B3AlP2Sb2 in Amm2, orthorhombic, +3.6% shear strain between [100] and [010] by DFT-PBE => mean density of states in a window of roughly ±0.2 eV centred on E_F 0.166 states/eV per atom, strain energy per atom 2.947 meV per atom, tangential stress 1.549 GPa
δ-SnAu in P6_3/mmc, hexagonal by WC => mean density of states in a window of roughly ±0.2 eV centred on E_F 0.327 states/eV per atom, average Fermi velocity 11.44 10⁵ m/s
face-centered cubic Ru by DFT-PBEsol => mean density of states in a window of roughly ±0.2 eV centred on E_F 1.052 states/eV per atom, average Fermi velocity 6.903 10⁵ m/s, isotropic shear modulus μ (Hill approximation) 199.6 GPa, Young's modulus (Voigt–Reuss–Hill average) 501.5 GPa, elastic stiffness constant C11 514.4 GPa, elastic stiffness constant C12 257.3 GPa [measured: Ru (P63/mmc): Young's modulus 412 GPa; Ru (hcp, P63/mmc): shear modulus 173 GPa (298 K, annealed)]
BiSnFeSr in I4/mmm, tetragonal by DFT (r2SCAN) => mean density of states in a window of roughly ±0.2 eV centred on E_F 0.593 states/eV per atom, highest spin magnetic moment among all atomic sites 2.833 μB
PtSSe in C2/m, monoclinic by DFT (LDA) (remark: doubtful) => mean density of states in a window of roughly ±0.2 eV centred on E_F 0.175 states/eV per atom
Ni3PdCo3Fe in P-4m2, tetragonal, -2.4% uniaxial strain along [001] by DFT-PBEsol => mean density of states in a window of roughly ±0.2 eV centred on E_F 1.117 states/eV per atom, spin polarization around the Fermi energy -68.44 %, highest spin magnetic moment among all atomic sites 2.571 μB
rock-salt SnSb in Fm-3m, cubic, -1% uniaxial strain along [111] by WC (remark: doubtful: the k-mesh, or the interpolation on it, may be too coarse) => mean density of states in a window of roughly ±0.2 eV centred on E_F 0.489 states/eV per atom, average Fermi velocity 12.89 10⁵ m/s
Ag2F in P-3m1 by DFT (LDA) => mean density of states in a window of roughly ±0.2 eV centred on E_F 0.120 states/eV per atom
MoWTa2C4 in Amm2, orthorhombic by DFT-PBE => mean density of states in a window of roughly ±0.2 eV centred on E_F 0.617 states/eV per atom
VTi3Si3Ge in Pm, monoclinic by DFT-PBEsol => mean density of states in a window of roughly ±0.2 eV centred on E_F 0.623 states/eV per atom
Pb2SiC in Pmm2, orthorhombic, -3.6% uniaxial strain along [001] by DFT (LDA) => mean density of states in a window of roughly ±0.2 eV centred on E_F 0.348 states/eV per atom, average Fermi velocity 8.983 10⁵ m/s
umangite (Cu3Se2), +0.75% biaxial strain in the (001) plane by DFT-PBE => mean density of states in a window of roughly ±0.2 eV centred on E_F 0.839 states/eV per atom
Pd3Pt3GeSi2 in Amm2, orthorhombic, +1.2% biaxial strain in the (001) plane by DFT-PBEsol => mean density of states in a window of roughly ±0.2 eV centred on E_F 0.199 states/eV per atom, strain energy per atom 1.381 meV per atom, mean in-plane stress σ_∥ (positive = tensile) 1.445 GPa
V2TiNbSi4 in Pmmm, orthorhombic, +2% biaxial strain in the (010) plane by DFT-PBE => mean density of states in a window of roughly ±0.2 eV centred on E_F 0.738 states/eV per atom
Al2Ru3Y in P6/mmm, hexagonal by DFT-PBE => mean density of states in a window of roughly ±0.2 eV centred on E_F 1.176 states/eV per atom
PbSn6Si3 in Cm, monoclinic, -3% uniaxial strain along [100] by PBEsol+D3(BJ) => mean density of states in a window of roughly ±0.2 eV centred on E_F 0.049 states/eV per atom
Ni4GeSi3 in R3, rhombohedral, -1.2% uniaxial strain along [1-100] by DFT (LDA) => mean density of states in a window of roughly ±0.2 eV centred on E_F 0.331 states/eV per atom, strain energy per atom 0.794 meV per atom, tension-positive uniaxial stress -2.051 GPa
CuAu2Pd2Co in Pm, monoclinic, +2% biaxial strain in the (001) plane by DFT-PBEsol => mean density of states in a window of roughly ±0.2 eV centred on E_F 1.018 states/eV per atom, spin polarization around the Fermi energy -65.86 %, highest spin magnetic moment among all atomic sites 2.020 μB
Mo2NbCN2 in P-6m2, hexagonal, +0.5% biaxial strain in the (11-20) plane by DFT-PBEsol => mean density of states in a window of roughly ±0.2 eV centred on E_F 0.296 states/eV per atom, strain energy per atom 1.239 meV per atom, mean in-plane stress σ_∥ (positive = tensile) 4.064 GPa
SnTiTe4 in P-3m1 by optB88-vdW => mean density of states in a window of roughly ±0.2 eV centred on E_F 0.536 states/eV per atom
PtTe in R-3m, rhombohedral, +0.5% biaxial strain in the (0001) plane by DFT (r2SCAN) => mean density of states in a window of roughly ±0.2 eV centred on E_F 0.464 states/eV per atom, average Fermi velocity 8.050 10⁵ m/s
Ni2Pt3CuFe2 in Pmmm, orthorhombic by TPSS (remark: not the ground state) => mean density of states in a window of roughly ±0.2 eV centred on E_F 0.798 states/eV per atom, spin polarization around the Fermi energy -53.26 %, highest spin magnetic moment among all atomic sites 3.075 μB
AuAgSn3 in C2, +1.2% shear strain between [001] and [010] by DFT-PBEsol => mean density of states in a window of roughly ±0.2 eV centred on E_F 0.374 states/eV per atom, strain energy per atom 0.172 meV per atom, tangential stress 0.198 GPa
Hg2SSe in R-3m, rhombohedral by DFT-PBE (remark: doubtful) => mean density of states in a window of roughly ±0.2 eV centred on E_F 0.437 states/eV per atom